First-principles data

crystal  system  theory  remark  isotropic ²⁹Si hyperfine coupling a [MHz]  axial ²⁹Si hyperfine coupling b (A∥ = a + 2b) [MHz]
silicon  Sb_Si–S_Si pair, charge 0, spin 1/2, about C3v symmetry, nucleus: Si with 4 Si at 2.35 to 2.37 Å, 3.75 Å from the atom with the most spin, mean of 6 alike  r²SCAN on HSE06 geometries  the cell is far too small for this state; the isotropic part lacks core polarization  -16.0  -0.82